Computed values

Task: estimate the GGA-PBEsol result for CPZr3 in Cmcm, No. 63.
Answer: average volume per atom 16.2 A^3/atom

Task: estimate the PBEsol+D3(BJ) result for substitutional Sb on the Se site (next to 2 Hg and 2 Zn) in CdHg2Se5Zn2 in F222, No. 22 (substituted fraction x = 1/15).
Answer: theoretical energy separation between the highest filled and lowest empty states 0.000 eV

Task: estimate the GGA-PBEsol result for a (001) slab of O3TiZn in P-1, No. 2 (10.0 Å slab).
Answer: theoretical band-gap energy 3.03 eV
In the lab, bulk O3TiZn (R-3) shows a band gap of 3.1 eV.

Q: What does DFT-LDA give for Ti4IrRh in P4/mmm (remark: doubtful: it includes the strain energy of another functional's geometry)?
A: The formation enthalpy is -0.68 eV atom⁻¹.

Task: estimate the MACE-MPA-0 (machine-learned potential) result for As substituting for Ge in GaGe2Bi in I-42d (1 in 16).
Answer: substitution energy -0.29 eV

Task: estimate the GGA-PBEsol result for Au4HfV in P4/mmm, No. 123.
Answer: a-axis length 3.465 Å, c 8.509 Å, theoretical density 16.53 g cm⁻³, ⟨dNN⟩ 2.780 Å and shortest interatomic distance 2.729 Å

Q: What does r2SCAN meta-GGA give for substitutional Cd on the Au site in AuBaGeZn2 in I4mm, No. 107 (substituted fraction x = 1/5)?
A: The average DOS within approximately ±0.4 eV of the Fermi level is 0.356 states/eV per atom.

Q: What does r2SCAN meta-GGA give for the (110) surface of NiAu4Cu5 in P4/mmm (7.9 Å film)?
A: The ⟨dNN⟩ is 2.568 Å, the geometric slab thickness excluding atomic radii is 6.098 Å and the shortest interatomic distance is 2.354 Å.

Task: estimate the GGA-PBEsol result for GaO2SbSe in P4mm, No. 99.
Answer: average volume per atom 16.3 A^3/atom

Q: What does GGA-PBEsol give for the neutral Cs vacancy (16-fold site) in BiCs4Cu2Sb in Amm2, No. 38 (32 atoms per supercell, pure elements as reference) (remark: doubtful)?
A: The formation energy E_f is 1.32 eV.

Task: estimate the LAK result for substitutional Zn on the Ag site in AgScSe2 in P-3m1, No. 164 (substituted fraction x = 1/9).
Answer: theoretical largest gap near EF 0.923 eV and theoretical energy separation between the highest filled and lowest empty states 0.000 eV

Q: What does SCAN+rVV10 give for the (010) surface of CdSiN2 in Pna21 (16.7 Å film)?
A: The E_vac − E_VBM is 5.79 eV.

Task: estimate the GGA-PBEsol result for a (110) slab of FeGaHfRu in F-43m, No. 216 (8.6 Å slab).
Answer: average DOS within approximately ±0.2 eV of the Fermi level 0.964 states/eV per atom, spin polarization around the Fermi energy -37.61 % and highest spin moment of any atom 2.139 μB

Task: estimate the PET-OMat-S (machine-learned potential) result for AlBaGa6InSr in Imm2, No. 44.
Answer: G_VRH 20.90 GPa, aggregate Young's modulus Y (VRH) 54.24 GPa, maximum zone-centre vibrational frequency of the computational cell 306.5 1/cm, formation energy referenced to the P4mm phases of BaSrGa6Al2 and BaSrGa6In2 -0.227 meV per atom, ν_VRH 0.298 and aggregate compressional wave velocity VP 3.634 km/s

Q: What does r2SCAN meta-GGA give for substitutional Ge on the C site (site 3 of 3) in moissanite-6H (CSi) (substituted fraction x = 1/24)?
A: The substitution energy is 5.21 eV.

Task: estimate the rev-vdW-DF2 result for substitutional Si on the Ga site (11-fold site) in Ga5IrTi in P4/mmm, No. 123 (with 10% silicon).
Answer: average DOS within approximately ±0.4 eV of the Fermi level 0.452 states/eV per atom

Task: estimate the r²SCAN+rVV10 result for substitutional vanadium on the Pt site in CuF6Pt in P-1, No. 2 (substituted fraction x = 1/6) (remark: doubtful).
Answer: substitution energy -7.90 eV

Task: estimate the HISS result for substitutional Ge on the Si site in Ir3Si in I4/mcm, No. 140 (with 25% germanium).
Answer: average DOS within approximately ±0.4 eV of the Fermi level 0.342 states/eV per atom

Task: estimate the HSE06 hybrid DFT result for a (001) slab of Ir2Mo in Cmcm, No. 63 (10.9 Å slab) (remark: doubtful: it includes the strain energy of another functional's geometry).
Answer: surface energy σ 3.00 J/m2

Q: What does DFT-LDA give for a (100) slab of As4BeSn2Zn in I-4, No. 82 (14.3 Å slab) (remark: doubtful: it includes the strain energy of another functional's geometry)?
A: The surface energy σ is 0.97 J/m2.

Q: What does r2SCAN meta-GGA give for neutral H in an interstitial position in Ba2GaTe4 in P21/m, No. 11 (28 atoms per supercell, pure elements as reference) (remark: doubtful)?
A: The formation energy E_f is 1.10 eV.

Task: estimate the r²SCAN+rVV10 result for F6K3Sc in C2/m, No. 12.
Answer: average volume per atom 16.9 A^3/atom

Q: What does BEEF-vdW give for substitutional Mo on the Hf site (next to 3 C and 3 N) in C2Hf2NZr in P3m1, No. 156 (substituted fraction x = 1/8)?
A: The average DOS within approximately ±0.4 eV of the Fermi level is 0.261 states/eV per atom.

Task: estimate the r2SCAN meta-GGA result for Ge2Li4OS5 in Cm, No. 8.
Answer: formation enthalpy -1.12 eV atom⁻¹

Q: What does MACE-MPA-0 (machine-learned potential) give for a (11-20) slab of AlCMo2 in R3m, No. 160 (4.5 Å slab)?
A: The surface energy σ is 2.45 J/m2.

Task: estimate the HSE06+D3(BJ) result for As substituting for Te (site 2 of 2) in Pt5Se6Te4 in P-3m1 (1 in 12).
Answer: average DOS within approximately ±0.4 eV of the Fermi level 0.244 states/eV per atom

Q: What does MACE-MPA-0 (machine-learned potential) give for BaO6ReSr2 in I4/m, No. 87?
A: The maximum zone-centre vibrational frequency of the computational cell is 730.6 1/cm.

Task: estimate the HSE06 hybrid DFT result for a (110) slab of L21 AlCo2Nb (4.2 Å slab).
Answer: net magnetization 0.50 μB/atom

Task: estimate the HSE06 hybrid DFT result for substitutional Zn on the Cd site (site 2 of 2) in AlBiCd2O6 in R3, No. 146 (substituted fraction x = 1/8) (remark: doubtful).
Answer: theoretical largest gap near EF 2.370 eV

Task: estimate the HISS result for a (001) slab of C4Ti2V3 in C2/m, No. 12 (12.7 Å slab).
Answer: average DOS within approximately ±0.2 eV of the Fermi level 0.327 states/eV per atom

Q: What does r2SCAN meta-GGA give for the (11-20) surface of MgLa2MnO6 in R-3 (8.2 Å film)?
A: The theoretical band-gap energy is 1.82 eV.

Task: estimate the vdW-DF3-opt1 result for substitutional Hg on the Ga site (site 1 of 5) in Al2As5Ga5Sb2 in P1, No. 1 (substituted fraction x = 1/10) (remark: doubtful: it includes the strain energy of another functional's geometry).
Answer: substitution energy 1.24 eV